Computed values

## Ag7Al5La in Imm2, #44
r2SCAN results
formation energy: -0.22 eV per atom

## Ag4In3Sn in Pmm2, #25
r2SCAN results
formation energy: 0.02 eV per atom

## CoLi5Ni4O10 in C2/m, #12
r2SCAN+U results
formation energy: -1.52 eV per atom

## K4S4V in P4_2/nmc, #137
r2SCAN+rVV10 results
formation energy: -1.36 eV per atom

## Sr3RhBi3 in C2/m
r2SCAN+rVV10 results
formation energy: -0.80 eV per atom

## CoZnSb in F-43m
r2SCAN results
formation energy: 0.01 eV per atom

## TiNb2Mo in Immm
r2SCAN results
formation energy: -0.06 eV per atom

## Ag2F8Zn in P2_1/c, #14
r2SCAN results
formation energy: -1.57 eV per atom

## S2SnTi in P3m1, #156
r2SCAN+rVV10 results
formation energy: -1.12 eV per atom

## CaGaGeRh3 in P-6m2, #187
r2SCAN results
formation energy: -0.73 eV per atom

## SeI3 in C2/m
r2SCAN+rVV10 results
formation energy: -0.01 eV per atom

## B7FeTi3 in Cmcm, #63
r2SCAN results
formation energy: -0.84 eV per atom

## As2NbNiSr in I-4m2, #119
r2SCAN results
formation energy: -0.78 eV per atom

## MgCrP2O7 in C2
r2SCAN+U results
formation energy: -2.60 eV per atom

## Cu8Ge2Si in Immm, #71
r2SCAN results
formation energy: 0.03 eV per atom

## RuZn2Zr3 in P-3m1, #164
r2SCAN results
formation energy: -0.40 eV per atom

## Ag4Cu3F12Rb in Im-3, #204
r2SCAN+U results
formation energy: -1.69 eV per atom

## Cu2NTa4 in Fd-3m, #227
r2SCAN results
formation energy: -0.49 eV per atom

## O6RbVW in P312, #149
r2SCAN results
formation energy: -2.35 eV per atom

## AsP2Y3 in P-3m1, #164
r2SCAN results
formation energy: -1.85 eV per atom

## CsPS4Sn in Pnma, #62
r2SCAN+rVV10 results
formation energy: -0.77 eV per atom

## Ba2Cu3AgSb4 in P-4m2
r2SCAN+rVV10 results
formation energy: -0.56 eV per atom

## Ca3InNa3P4 in P6_3mc, #186
r2SCAN results
formation energy: -0.92 eV per atom

## Bi2CaMnO6 in R3, #146
r2SCAN+U results
formation energy: -1.90 eV per atom

## Sr2Zn3Ga4Sn in P-4m2
r2SCAN results
formation energy: -0.40 eV per atom

## AuBa2CoN in P4/mmm, #123
r2SCAN results
formation energy: -0.61 eV per atom

## As2BaNi4 in R-3m, #166
r2SCAN results
formation energy: -0.49 eV per atom

## CsK3Mg2Sn2 in Pm
r2SCAN results
formation energy: -0.24 eV per atom

## Fe4Co3Rh in P4/mmm
r2SCAN results
formation energy: -0.20 eV per atom

## Cs2S4TiZn in Fddd, #70
r2SCAN+rVV10 results
formation energy: -1.49 eV per atom

## CaMg2Cl6·12H2O in R-3
r2SCAN+rVV10 results
formation energy: -1.38 eV per atom

## V4O3F5 in Cm
r2SCAN+U results
formation energy: -2.85 eV per atom